Simulation summary

When a surface Hf atom (bonded to 6 O, and to Cl of the adsorbate; 3.5 Å below the adsorbate-free surface's top heavy atom) beside reacted Si2Cl6 (split into Cl5FSi2 (with F from the slab, on Hf) and Cl (on Hf)) on HfO₂ (amorphous, 6.7 surface F per nm²) (adsorbed at an areal density of 0.84/nm²) is calculated with r2SCAN ΔSCF on r2SCAN+rVV10 geometries (remark: its lab check passed, but had no case like this; one small patch, and a learned potential made the glass; the surface is metastable, as it has a lower form; its calibration, in a metal, may not carry over; other products may be lower; less sure for a transition metal in a compound), the Hf 4f7/2 BE (vs. E_vac of the adsorbate-free surface, one-point calibration to experiment) is 22.25 eV.
We ran r2SCAN+rVV10 on the removal of one surface atom as Co(g) on initially bare CoSi2(111), ending in a Si-Co-Si trilayer, after adsorbing 12.8 Br per nm² (1.10 nm² cell) (remark: not checked against measurements; a rebuilt layer, which a real surface needn't reach; an upper bound) and found that its minimum removal energy over the sites sampled, any ligands coming from the surface is 6.13 eV.
When one impact of a neutral 25 eV He atom on clean (100) surface of tungsten (projectile launched perpendicular to the surface, aimed to miss one top-layer tungsten atom by 1.81 Å and another by 1.89 Å, 0 K target, depths taken from the highest host atom, negative above it) is calculated with r2SCAN molecular dynamics (remark: the total energy wasn't well conserved; one trajectory, not a mean), the E_kin,slab(t = 0.4 fs) is 0.00 eV, the E_kin,slab(t = 2.3 fs) is 0.00 eV, the E_kin,slab(t = 4.1 fs) is 0.00 eV, the E_kin,slab(t = 6 fs) is 0.00 eV, the E_kin,slab(t = 8 fs) is 0.00 eV and the E_kin,slab(t = 10 fs) is 0.01 eV.
When interstitial Ru in GaAl3P4 (P-43m) (an ordered alloy) is calculated with HSE06 (remark: a lower state may be missing; less sure for a partly filled d or f shell; a charge may not be stable; this method missed its lab check), the (2-/0) CTL above the VBM is 2.13 eV and the (2-/0) CTL below the CBM is 0.17 eV.
We ran PW6B95-D3(BJ)//ωB97X-D3(BJ) on the reaction of HfI₄ with PH₃ to form Hf(PH₂)I₃ and HI in the gas phase (remark: the same calculation in ωB97M-V missed its lab check on activation energies; the saddle lies below the separated products) and found that its enthalpy of activation at 298 K (singlet pathway, from separated reactants) is 129.3 kJ/mol.
When interstitial chlorine in cubic C1 Ti1 (Fm3̄m) (preferred site, Cl chemical potential from Cl₂(g)) is calculated with r2SCAN+rVV10 on rescaled r2SCAN geometries (remark: not checked against measurements; the lowest interstitial has a host atom off its site, which may take a high barrier to reach), the heat of solution without zero-point correction is 3.59 eV and the energy of solution corrected for zero-point vibrations using r2SCAN frequencies is 3.64 eV.
When the 60 Ga atoms in amorphous gallium zinc oxide with an atomic Ga:Zn ratio of 5:1 (quenched sample no. 8, free of defects) is calculated with LAK on r2SCAN geometries (remark: such values missed their lab check; a learned potential made the glass), the site-averaged absolute value of C_Q for ⁷¹Ga (all Ga sites) is 15.3 MHz, the mean gallium-71 quadrupolar coupling magnitude C_Q for the 33 atoms with 4 oxygen nearest neighbours is 15.3 MHz and the mean gallium-71 quadrupolar coupling magnitude C_Q for the 25 atoms with 5 oxygen nearest neighbours is 15.3 MHz.
We ran transition-state theory on rev-vdW-DF2 on r2SCAN+rVV10 geometries on one Ne atom in amorphous MgSiO3 (remark: not checked against measurements; a learned potential made the glass; uncertain by an order of magnitude or more; a real film may be far more permeable; in some cells counted from a lower form of the glass) and found that its log₁₀[P/(mol m⁻¹ s⁻¹ Pa⁻¹)] for the dilute gas at 25 °C, 5-cell median is -46.1, its log₁₀[P/(mol m⁻¹ s⁻¹ Pa⁻¹)] for the dilute gas at 200 °C, 5-cell median is -34.1, its log₁₀[P/(mol m⁻¹ s⁻¹ Pa⁻¹)] for the dilute gas at 400 °C, 5-cell median is -28.0 and its log₁₀[P/(mol m⁻¹ s⁻¹ Pa⁻¹)] for the dilute gas at 900 °C, 5-cell median is -21.9.
When wurtzite Al0.75Sc0.25N with Mg on 8.33% of the cation sites and Ti on 8.33% of the cation sites (stress-free, one quasi-random Al28Sc12Ti4Mg4N48 cell, uniform polarization reversal through the layered hexagonal structure) is calculated with r2SCAN (remark: the same calculation in r2SCAN+rVV10 missed its lab check; real films switch at far lower fields), the forward intrinsic coercive field (maximum-slope estimate from the switching path) is 10.8 MV/cm and the backward intrinsic coercive field (maximum-slope estimate from the switching path) is 9.5 MV/cm.
When an O atom (bonded to 1 In and 2 Ga; 2.60 Å from the defect) at interstitial H (charge -1; as H on metal; nearest metals Ga at 1.6 Å, Ga at 1.7 Å, Ga at 2.7 Å, Ga at 3.1 Å and Ga at 3.1 Å) in amorphous indium gallium oxide with an atomic In:Ga ratio of 1:5 is calculated with LAK on r2SCAN geometries (remark: such values missed their lab check; a learned potential made the glass; usually not the lowest form at this charge), the C_Q(¹⁷O) is 5.23 MHz.
We ran rev-vdW-DF2 on r2SCAN+rVV10 geometries on a single F atom on free-standing graphene with a divacancy whose 4 edge carbons are substituted by N (saddle-point configuration for penetration) and found that its M_tot (spin) is 0.82 μB.
We ran B3LYP-D4/C-PCM on HF₂⁻-mediated Hf–O bond cleavage in the Hf(OSiH₃)₂(OH)-OSiH₃ cluster model of hafnium silicate in aqueous solution (explicit solvation by 3 further H2O, 1 mol dm⁻³ etchant, mechanism in which the metal first coordinates the new ligand) (remark: this method missed its lab check; the metal has fewer neighbors than in many solids, so may react far more easily than its film; the metal may hold too few waters; ωB97M-V's barriers on metals are below measured ones; forms with a further bridge, which can be much lower, were left out) and found that its Gibbs free energy rise ΔG (25 °C, between the two barrier-defining points of ωB97M-V) is 55.3 kJ/mol.